carborundum (R-3m) by DFT-r2SCAN => density 3.043 g/cc, nearest-neighbor distance averaged over all atoms 1.761 angstrom, lattice parameter a 3.083 angstrom, lattice parameter c 15.96 angstrom, average distance from the Si site to its 3 nearest neighbors 1.898 angstrom; vs experiment: SiC (α (hexagonal), P63mc): density = 3.21 g/cm³
MoS<sub>6</sub>SrW (C2/c) by DFT-HSE06 => density 4.373 g/cc, nearest-neighbor distance averaged over all atoms 2.384 angstrom, lattice parameter a 5.938 angstrom, unit cell dimension b 10.64 angstrom, lattice parameter c 13.57 angstrom, conventional unit cell angle β 97.45 °